First-principles data

* orthorhombic BiNb₅ (#65): PET-OMat-S (machine-learned potential) Voigt–Reuss–Hill shear modulus 49.83 GPa, VRH-averaged elastic modulus E 134.9 GPa, Hill-averaged Poisson ratio 0.354, speed of sound (longitudinal, polycrystalline) 4.773 km s⁻¹, isotropic aggregate V_S 2.271 km s⁻¹, elastic Debye temperature θ_D 283.6 K
* orthorhombic Mo₂NbSi₂V₃ (#25), +1% axial strain in the [010] direction: PBEsol D(E) averaged from about 0.2 eV below to about 0.2 eV above E_F 0.684 states/eV per atom, strain energy per atom 1.610 meV atom⁻¹, longitudinal stress in uniaxial tension (+) or compression (−) 3.566 GPa
* cubic Fe₇Ru (#225): PBEsol magnetization M 0.12 μ_B/atom
* rhombohedral H₆LaRh (#166): PBEsol electron band mass 0.53 m0
* cubic AgCr₂Se₄ (#227), up-up-down-down antiferromagnetic order: PBEsol average nearest-neighbour interatomic distance 2.498 Å
* monoclinic AgGaHg₂SSe₃ (#8): r2SCAN mean atomic volume 26.3 Å³/atom
* trigonal Al₄AsGa₂P₅ (#156): PBEsol bulk modulus 84 GPa
* Cr4ZrSe8 (P-3m1), +2.25% biaxial strain in the (0001) plane, other dimensions held: PBEsol D(E) averaged from about 0.4 eV below to about 0.4 eV above E_F 0.420 states/eV per atom, spin polarization P close to the Fermi level 60.42 %, largest local spin magnetic moment μ_spin 2.816 μ_B, strain energy per atom 8.495 meV atom⁻¹, mean in-plane normal stress in the tension-positive convention 3.043 GPa
* monoclinic Ba₂S₂Se₂Si (#11): r2SCAN electron band mass 0.58 m0
* orthorhombic Co₃Ni₂Rh (#38): SevenNet-0 (machine-learned potential) (remark: without LO-TO splitting) maximum zone-center phonon frequency (no LO-TO splitting) 294 cm-1
* orthorhombic perovskite CaO₃V: r2SCAN D(E) averaged from about 0.4 eV below to about 0.4 eV above E_F 0.399 states/eV per atom, Voigt–Reuss–Hill shear modulus 112.5 GPa, VRH-averaged elastic modulus E 285.4 GPa, Hill-averaged Poisson ratio 0.269, speed of sound (longitudinal, polycrystalline) 9.026 km s⁻¹, isotropic aggregate V_S 5.074 km s⁻¹
* Cd3HgZn4Se8 (R3m), at 1.5 GPa: HSE06 theoretical smallest direct gap 1.174 eV